Calculated properties

| Crystal | Space group | Theory | Result |
|---|---|---|---|
| ScInF6 | R-3 | r2SCAN meta-GGA | mean force-constant self-term for Sc 316 N/m; mean force-constant self-term for In 350 N/m; mean force-constant self-term for F 120 N/m |
| Zr6Co23 | Fm-3m | r2SCAN meta-GGA | mean force-constant self-term for Zr 131 N/m; mean force-constant self-term for Co 165 N/m |
| Ba2PtZrO6 | Fm-3m | r2SCAN meta-GGA | mean force-constant self-term for Ba 110 N/m; mean force-constant self-term for Pt 633 N/m; mean force-constant self-term for Zr 347 N/m; mean force-constant self-term for O 191 N/m |
| Ba2CaSeO6 | Fm-3m | r2SCAN meta-GGA | mean force-constant self-term for Ba 111 N/m; mean force-constant self-term for Ca 160 N/m; mean force-constant self-term for Se 611 N/m; mean force-constant self-term for O 189 N/m |
| MnIn2SeS3 | P1 | r2SCAN+rVV10 | mean force-constant self-term for Mn 110 N/m; mean force-constant self-term for In 157 N/m; mean force-constant self-term for Se 122 N/m; mean force-constant self-term for S 127 N/m |
| CsAgCl2 | Cmcm | r2SCAN+rVV10 | mean force-constant self-term for Cs 28 N/m; mean force-constant self-term for Ag 44 N/m; mean force-constant self-term for Cl 47 N/m |
| CdCl2-type nickel(II) iodide | R-3m | r2SCAN+U+rVV10 | mean force-constant self-term for Ni 78 N/m; mean force-constant self-term for I 71 N/m |
| usovite-type Ba2CaCuCr2F14 | - | r2SCAN+U | mean force-constant self-term for Ba 88 N/m; mean force-constant self-term for Ca 139 N/m; mean force-constant self-term for Cu 239 N/m; mean force-constant self-term for Cr 475 N/m; mean force-constant self-term for F 120 N/m |